Computed values

AlN(000-1) covered with H, reaction SiH2Cl2(g) + H* → SiH2Cl* + HCl(g) (exchange with a surface group; the molecule's Cl atom bonds to the surface group's H atom, and the rest of the molecule stays on the surface) at a surface N atom, top layer 75% H-covered, surface cell of 1.00 nm² | r2SCAN+rVV10 (remark: its k-points omit Γ, so the gap may be too wide) | slab HOMO energy vs. vacuum before reaction: -4.28 eV | pre-reaction slab LUMO (vs. vacuum): -0.69 eV | ε_HOMO of the product slab relative to the vacuum level after removal of any volatile product: -4.83 eV
H-terminated Ge(110) (one H per surface Ge atom), etch step (*Ge)GeF3 + H2O(g) → *GeH + GeF3(OH)(g) (H2O breaking the last Ge-Ge back bond; once the site has reacted with 2 HF), simulation cell of 1.36 nm² | r2SCAN+rVV10 (remark: its k-points omit Γ, so the gap may be too wide) | slab HOMO energy vs. vacuum before the reaction step: -5.46 eV | E_LUMO (slab, before reaction, vs. vacuum): -3.72 eV
β-Si3N4(0001) functionalized with 6.0 NH2 and 6.0 NH per square nanometer, reaction N-Ta(NtBu)(NEt2)2* + N2H4 → N-Ta(NtBu)(NEt2)(NHNH2)* + HNEt2 (co-reactant's ligand exchange; following N-H* + Ta(NtBu)(NEt2)3 → N-Ta(NtBu)(NEt2)2* + HNEt2; the grafted Ta is bonded to one NH of the surface), in-plane supercell area of 1.50 nm² | r2SCAN+rVV10 | slab HOMO energy vs. vacuum before reaction: -4.28 eV | pre-reaction slab LUMO (vs. vacuum): -0.68 eV | Δμz per cell at the TS relative to the surface before reaction (z along the outward normal): -0.08 e Å
SiO2(101) (α-cristobalite, 4.9 single silanols/nm²), reaction O-AlEt2* + N2H4 → O-AlEt(NHNH2)* + C2H6 (co-reactant's ligand exchange; following O-H* + AlEt3 → O-AlEt2* + C2H6; the grafted Al is bonded to one O and one OH of the surface), in-plane supercell area of 1.63 nm² | r2SCAN+rVV10 | slab HOMO energy vs. vacuum before reaction: -5.91 eV | pre-reaction slab LUMO (vs. vacuum): -1.64 eV | Δμz per cell at the TS relative to the surface before reaction (z along the outward normal): 0.86 e Å
F-terminated Si(110) (one F per surface Si atom), etch step (*Si)(*SiF)SiF2 + H(g) → (*SiF)SiHF2 + *Si• (H• breaking the Si-Si back bond; once the site has reacted with 1 F2), simulation cell of 1.25 nm² | r2SCAN+rVV10 (remark: its k-points omit Γ, so the gap may be too wide) | slab HOMO energy vs. vacuum before the reaction step: -7.08 eV | E_LUMO (slab, before reaction, vs. vacuum): -5.07 eV | position of the slab's highest occupied electronic level after the step and loss of any gaseous product (vacuum level set to zero): -6.60 eV | slab LUMO energy vs. vacuum after reaction, with any gas-phase product removed: -5.42 eV
4H-SiC(000-1), with one H on each top C atom, etch step (*Si)CH3 + *Si-H → *Si-*Si + CH4(g) (CH4 leaving, with a neighbour's H; once the site has reacted with 2 H2), 0.98 nm² cell | r2SCAN+rVV10 (remark: on the hexagonally stacked one of this polytype's two terraces) | slab HOMO energy vs. vacuum before the reaction step: -4.30 eV | E_LUMO (slab, before reaction, vs. vacuum): -1.42 eV | transition-state shift in the cell's outward dipole moment, referenced to the surface before the step: -0.06 e Å
clean AlN(11-20), neutral Mg atom on Al's site, 1.07 nm² cell | r2SCAN+rVV10 (remark: its k-points omit Γ, so the gap may be too wide) | highest occupied level of the slab with Mg in the top atomic layer, relative to vacuum: -5.46 eV | lowest unoccupied level of the slab with Mg in the top atomic layer, relative to vacuum: -4.74 eV | vacuum-aligned HOMO energy of the slab with Mg in the second atomic layer: -5.77 eV | E_LUMO of the slab with Mg in the second atomic layer, referenced to the vacuum level: -5.31 eV
hydroxylated Al2O3(0001) of the α phase, with 15.3 bridging OH groups per nm², reaction O-H* + Si(NCO)4 → O-Si(NCO)3* + HNCO (first ligand exchange), in-plane supercell area of 1.37 nm² | r2SCAN+rVV10 | slab HOMO energy vs. vacuum before reaction: -5.57 eV | pre-reaction slab LUMO (vs. vacuum): -0.60 eV | ε_HOMO of the product slab relative to the vacuum level after removal of any volatile product: -6.33 eV | energy of the slab's lowest unoccupied state relative to the vacuum level after reaction and removal of any gas-phase product: -1.40 eV
hydroxylated (0001) surface of wurtzite ZnO, with bridging OH at 5.6 nm⁻², etch step *Zn + *OH + HCl(g) + H2O(g) → *Zn-Cl + H2O(g) + H2O(g) (HCl turning OH into H2O, with H2O as the proton's relay), simulation cell of 1.08 nm² | r2SCAN+rVV10 (remark: the polar slab has an unscreened field) | slab HOMO energy vs. vacuum before the reaction step: -4.23 eV | E_LUMO (slab, before reaction, vs. vacuum): -2.70 eV